Calculated properties

Within r2SCAN, LiAuO<sub>2</sub> (space group C2/m, no. 12) is found to have an average electron effective mass of 0.63 m_e.
Within TASK, AgIn<sub>2</sub>SbS<sub>2</sub> (space group I-4m2, no. 119) is found to have an average electron effective mass of 0.08 m_e.
Zn<sub>4</sub>Pb<sub>2</sub>Se<sub>4</sub>TeS (space group Cm, no. 8) was studied in HSE06, where its average electron effective mass equals 0.47 m_e.
Cs<sub>2</sub>CaSe<sub>2</sub> (space group Ibam, no. 72) was studied in PBEsol, where its average electron effective mass equals 0.30 m_e.
Within PBEsol, BaMgBiF (space group P4/nmm, no. 129) is found to have an average electron effective mass of 0.33 m_e.
Ag2HgSiTe4 (space group I-42m) was studied in TASK, where its average electron effective mass equals 0.08 m_e.
CdHg2MgSSe3 (space group Pm) was studied in PBEsol (remark: doubtful: the gap is so narrow that the bands may be inverted), where its average electron effective mass equals 0.04 m_e.
Within r2SCAN, MgCdZnS<sub>3</sub> (space group Cm, no. 8) is found to have an average electron effective mass of 0.22 m_e.
RhAsTe (space group Pca21) was studied in PBEsol (remark: doubtful: two programs disagree under PBEsol), where its average electron effective mass equals 1.32 m_e.
CdZn<sub>5</sub>S<sub>5</sub>Se (space group P3m1, no. 156) was studied in MVS, where its average electron effective mass equals 0.23 m_e.
Within r2SCAN, Ba<sub>2</sub>SrCaS<sub>4</sub> (space group Cmmm, no. 65) (remark: doubtful) is found to have an average electron effective mass of 0.44 m_e.
Within PBEsol, Cs4H4S2TeSe (space group Cm) is found to have an average electron effective mass of 0.43 m_e.
RbCdSbBr₅Cl (space group P1) was studied in PBEsol (remark: doubtful), where its average electron effective mass equals 1.07 m_e.
MgZnTl2F6 (space group Fm-3m) was studied in N12, where its average electron effective mass equals 0.50 m_e.
titanium orthosilicate (space group I4<sub>1</sub>md, no. 109) was studied in SOGGA, where its average electron effective mass equals 1.84 m_e.
Li₂RbSb (space group Amm2, No. 38) was studied in WC, where its average electron effective mass equals 0.20 m_e.
Pb2CdSeSTe (space group Cm) was studied in r2SCAN+SOC, where its average electron effective mass equals 0.25 m_e.
Mg<sub>2</sub>Ge<sub>4</sub>S<sub>3</sub>Se<sub>3</sub> (space group Cm, no. 8) was studied in PBEsol, where its average electron effective mass equals 0.20 m_e.
Within SG4, KScPo<sub>2</sub> (space group P6<sub>3</sub>/mmc, no. 194) is found to have an average electron effective mass of 0.63 m_e.
Within HSE06, AgCuGa<sub>2</sub>Se<sub>4</sub> (space group I-42m, no. 121) is found to have an average electron effective mass of 0.10 m_e.
Ba<sub>2</sub>AsPS<sub>6</sub> (space group R3, no. 146) was studied in rev-vdW-DF2, where its average electron effective mass equals 0.33 m_e.
Within LDA (VWN), TlAgSe (space group P4/nmm, no. 129) (remark: doubtful: the gap is so narrow that the bands may be inverted) is found to have an average electron effective mass of 0.14 m_e.
Cd<sub>2</sub>SiGePAs<sub>3</sub> (space group P1, no. 1) was studied in r2SCAN, where its average electron effective mass equals 0.07 m_e.
Within MN15-L, K<sub>3</sub>RbZnAs<sub>2</sub> (space group R3m, no. 160) is found to have an average electron effective mass of 0.26 m_e.